Compound & Case & Theory & Remark & Ionization energy [eV] \\
\hline
MoTe2 & ultrathin sheet & DFT-r2SCAN & - & 5.0 \\
Sb2Se2Te & ultrathin sheet, two monolayers stacked with a 180° twist, selenium above tellurium & DFT (LDA) & doubtful & 4.8 \\
InGaTe2 & ultrathin sheet, two monolayers stacked with a 180° twist, tellurium above indium & DFT (LDA) & doubtful & 5.2 \\
Bi2Te2S & ultrathin sheet, parallel bilayer, Te-on-Te stacking & RPBE+D3 & - & 5.2 \\
InTe & ultrathin sheet, parallel bilayer, Te-on-Te stacking & HSE06@PBE & - & 5.5 \\
WS2 & ultrathin sheet & PBE+D3(BJ) & - & 5.7 \\
PtSSe & ultrathin sheet, two monolayers stacked with a 180° twist, sulfur above platinum & DFT-PBE & doubtful & 4.8 \\
WO2 & sheet, two layers, turned 180°, O over a hollow & DFT (LDA) & - & 6.5 \\
HfS2 & ultrathin sheet, 2L, θ = 180°, S atop S & HSE06@PBE & - & 6.9 \\
Ga2SeS & ultrathin sheet, bilayer, 180° twist, S above a hollow site & PBE+D3+SOC & doubtful & 5.4 \\
MoSeTe & ultrathin sheet, bilayer, parallel stacking, Te over Se & DFT-HSE06 & doubtful & 5.9 \\
Bi2Se3 & sheet, two layers, parallel, Se over Se & PBE+D4 & - & 5.7 \\